Simulation summary

## Nb₇BaO₉ (space group P4/mmm, No. 123), substitutional Bi on the Nb site (site 3 of 3), 1 in 14
DFT (LDA) results
remark: doubtful: it includes the strain energy of another functional's geometry
substitution energy: 5.1 eV

## ordered Hf₀.₂Zr₀.₈C (space group C2/m, No. 12), substitutional Ta on the Zr site (site 1 of 2), 1 in 12
MACE-MPA-0 (machine-learned potential) results
substitution energy: 0.2 eV

## Zn₃Ca₅ (space group Fmmm, No. 69), substitutional Mg on the Zn site (site 2 of 3), 1 in 12
DFT (r2SCAN) results
substitution energy: 0.7 eV

## SnZrS₃Se (space group Pmn2₁, No. 31), substitutional Ga on the Sn site, 1 in 4
DFT (LDA) results
remark: doubtful: it includes the strain energy of another functional's geometry
substitution energy: 0.4 eV

## SnPb₃O₆ (space group R3̄, No. 148), substitutional Bi on the Sn site, 1 in 4
DFT (r2SCAN) results
substitution energy: 2.6 eV

## YInO3 (space group P63cm), Ti substituting for In, 1 in 6
hybrid DFT (HSE06) results
remark: doubtful: it includes the strain energy of another functional's geometry
substitution energy: -3.3 eV

## PtCoIr₂ (space group P4mm, No. 99), substitutional Rh on the Co site, 1 in 8
DFT (r2SCAN) results
remark: doubtful: it includes the strain energy of another functional's geometry
substitution energy: 0.0 eV

## Cu₂As₂O₇ (copper pyroarsenate) (space group C2/c, No. 15), substitutional N on the O site (site 1 of 4), 1 in 28
MACE-MPA-0 (machine-learned potential) results
remark: not the ground state
substitution energy: 3.6 eV

## Sn₂Zn₂NaK₃ (space group Pm, No. 6), substitutional Sr on the K site (site 3 of 3), 1 in 12
optB88-vdW results
remark: doubtful: it includes the strain energy of another functional's geometry
substitution energy: -0.3 eV

## CsCrI3 (space group Pbcn), Se substituting for I (site 1 of 2), 1 in 24
hybrid DFT (HSE06) results
remark: doubtful: it includes the strain energy of another functional's geometry
substitution energy: 0.9 eV

## ZnCd₂SSe₂ (space group Pm, No. 6), substitutional Br on the Se site (site 3 of 4), 1 in 8
DFT (r2SCAN) results
substitution energy: 1.0 eV

## GaZn₂CuTe₄ (space group I4̄2m, No. 121), substitutional Bi on the Te site, 1 in 16
OFR2 results
remark: doubtful: it includes the strain energy of another functional's geometry
substitution energy: 1.5 eV

## MgMoIr2 (space group P4/mmm), W substituting for Mo, 1 in 8
hybrid DFT (HSE06) results
substitution energy: -0.1 eV

## AlYGe (space group I4/mmm, No. 139), substitutional Hf on the Y site, 1 in 10
DFT (LDA) results
remark: doubtful: it includes the strain energy of another functional's geometry
substitution energy: 0.9 eV

## TiLu₂MgO₆ (space group P2₁/c, No. 14), substitutional Sc on the Ti site, 1 in 4
DFT (r2SCAN) results
substitution energy: 2.4 eV

## Cu₂ZnSnS₄ (CZTS) (space group P4̄2c, No. 112), substitutional In on the Sn site, 1 in 4
hybrid DFT (HSE06) results
remark: doubtful: it includes the strain energy of another functional's geometry
substitution energy: 0.2 eV